Simulation summary

Calculations on CaCd2C3N6(010) surface [C2/m] (t_film = 16.0 Å) with SCAN (remark: doubtful: it includes the strain energy of another functional's geometry) yield a surface energy of 0.6 J/m2.
Calculations on the (0001) surface plane of potassium phosphide (K3P) [P63/mmc] (t_film = 14.6 Å) with PET-OMat-S (machine-learned potential) yield a surface energy of 0.2 J/m2.
With CHGNet 0.3.0 (machine-learned potential), we obtain for PbSnSeTe(11-20) surface [R3m] (t_film = 4.4 Å) a surface energy of 0.1 J/m2.
With PET-OMat-S (machine-learned potential), we obtain for the (010) surface of CoNiGeSi [Pmn21] (5.3 Å film) a surface energy of 1.8 J/m2.
Calculations on the (110) surface plane of cadmium oxide (CdO) [F-43m] (t_film = 14.6 Å) with PBE+D3 yield a surface energy of 1.1 J/m2. Experiment gives CdO (Fm-3m) a mean surface energy of 0.5 J/m² (rough surface enthalpy from heat of dissolution of powder, heat of solution calorimetry).
Calculations on BaLiTeF(100) surface [P4/nmm] (t_film = 6.7 Å) with rSCAN (remark: doubtful: it includes the strain energy of another functional's geometry) yield a surface energy of 0.6 J/m2.
With revPBE+D3(BJ), we obtain for the (11-20) surface of Ge3C [P3m1] (3.6 Å film) (remark: doubtful: it includes the strain energy of another functional's geometry) a surface energy of 0.8 J/m2.
With r2SCAN+D3(BJ), we obtain for monoclinic hafnium oxide(001) surface [P21/c] (t_film = 10.5 Å) a surface energy of 2.0 J/m2.
With r2SCAN, we obtain for the (110) surface plane of magnesium oxide (MgO) (t_film = 6.0 Å) (remark: doubtful: it includes the strain energy of another functional's geometry) a surface energy of 2.4 J/m2. Experimentally, MgO (Fm-3m) has a mean surface energy of 1 J/m² (298 K).
Calculations on the (11-20) surface of Li2ZnSi3 [P3m1] (8.1 Å film) with PBE yield a surface energy of 0.8 J/m2.
With PBEsol, we obtain for WC-type molybdenum mononitride(11-20) surface [P-6m2] (t_film = 5.7 Å) a surface energy of 2.2 J/m2.
With PBEsol, we obtain for the (11-20) surface of AgCrSe2 [R3m] (5.6 Å film) (remark: doubtful: it includes the strain energy of another functional's geometry) a surface energy of 0.6 J/m2.
Calculations on NbV(010) surface [Cmmm] (t_film = 4.6 Å) with PBEsol (remark: doubtful: it includes the strain energy of another functional's geometry) yield a surface energy of 2.4 J/m2.
With PET-OMat-S (machine-learned potential), we obtain for YTiSi(100) surface [P4/nmm] (t_film = 8.1 Å) a surface energy of 1.5 J/m2.
With PBE, we obtain for ordered Zr0.5Ti0.5O2(001) surface [P2/c] (t_film = 5.2 Å) a surface energy of 0.9 J/m2.
Calculations on the (110) surface plane of indium antimonide (InSb) (t_film = 4.7 Å) with PET-OMat-S (machine-learned potential) yield a surface energy of 0.3 J/m2.
Calculations on TiGeSi(010) surface [Fdd2] (t_film = 6.5 Å) with r2SCAN yield a surface energy of 1.9 J/m2.
Calculations on the (100) surface of ZrO2 [P42/nmc] (5.4 Å film) with SevenNet-l3i5 (machine-learned potential) yield a surface energy of 1.5 J/m2. Experiment gives ZrO2 (tetragonal, P42/nmc) a mean surface energy of 0.9 J/m² (powder, nanostructure, surface enthalpy, nanocrystalline, area from XRD crystallite size, oxide melt solution calorimetry).
Calculations on B1 aluminum arsenide(001) surface (t_film = 15.8 Å) with PBE+D3(BJ) (remark: doubtful: it includes the strain energy of another functional's geometry) yield a surface energy of 0.7 J/m2.
With r2SCAN, we obtain for the (111) surface plane of palladium diselenide (PdSe2) [Pa-3] (t_film = 11.0 Å) (remark: doubtful: it includes the strain energy of another functional's geometry) a surface energy of 0.7 J/m2.
With SevenNet-0 (machine-learned potential), we obtain for matlockite-type samarium oxychloride(100) surface (t_film = 3.9 Å) a surface energy of 0.4 J/m2.
With PBEsol, we obtain for the (001) surface plane of cesium triiodide (CsI3) [Pnma] (t_film = 5.2 Å) (remark: doubtful: it includes the strain energy of another functional's geometry) a surface energy of 0.1 J/m2.
Calculations on the (100) surface plane of hafnium germanate (HfGeO4) [Cmmm] (t_film = 13.2 Å) with PW91 (remark: doubtful: it includes the strain energy of another functional's geometry) yield a surface energy of 0.8 J/m2.
With MACE-MPA-0 (machine-learned potential), we obtain for Sc2Ni2Sn(100) surface [P4/mbm] (t_film = 10.7 Å) a surface energy of 1.3 J/m2.